Simulation summary

Q: What does r²SCAN give for orthorhombic BaCa2Rh in Cmcm?
A: The energy of formation is -0.24 eV per atom.

Task: estimate the r²SCAN result for VW2Mo in Fm-3m.
Answer: states at Fermi level with spin-orbit coupling 0.41 per eV per atom

Q: What does r²SCAN give for tetragonal Cs2O4Pu in I4/mmm?
A: The energy above hull is 0.0 meV/atom, the cohesive energy is 4.74 eV/atom, the density is 6.68 g/cm³ and the formation energy with spin-orbit coupling is -2.510 eV/atom.

Q: What does r2SCAN+U shifted to the HSE06 gap give for triclinic Cr2O6VZn in P1?
A: The calculated onset above band gap is 0.18 eV, the onset of direct absorption at 10 per μm is 3.42 eV, the direct absorption at 589 nm is 0.00 per μm and the efficiency of an ideal solar cell 0.5 μm thick by direct absorption is 8.9 %.

Task: estimate the r2SCAN+rVV10 result for rhombohedral Br6InTl2Tm in R3 (remark: 4f levels left out).
Answer: energy above hull 34 meV/atom, density 5.60 g/cm³ and formation energy with spin-orbit coupling -1.317 eV/atom

Task: estimate the r2SCAN+U result for monoclinic F7VY in P2_1/c.
Answer: magnetisation 0.095 T

Task: estimate the r²SCAN result for triclinic Ag3Al3Zn2 in P-1.
Answer: permittivity at 633 nm (ε1) -24 and permittivity at 633 nm (ε2) 19

Task: estimate the r²SCAN result for rhombohedral Al3Ho in R-3m.
Answer: colour CIELAB (L*) 82, colour CIELAB (a*) 1, colour CIELAB (b*) 0.00 and colour CIELAB (C*) 1

Q: What does r²SCAN give for tetragonal H5MnRb3 in I4/mcm?
A: The largest spin moment within a sphere is 3.42 μB.

Task: estimate the r²SCAN result for monoclinic Mg8SnZn2 in C2/m.
Answer: volume 20.9 Å³ per atom

Q: What does r²SCAN give for HfPd9Zn2 in P4/mmm?
A: The absorption of a small sphere in water (400 to 700 nm) is 12 μm²/μm³ and the absorption of a small sphere in water (700 to 1350 nm) is 6.2 μm²/μm³.

Task: estimate the r²SCAN result for orthorhombic IrSc3Zn2 in Cmmm.
Answer: shear modulus 50.8 GPa, Young's modulus 131 GPa, Poisson ratio 0.29, density 7.14 g/cm³, hydrostatic bulk modulus 105 GPa and universal anisotropy index 1.9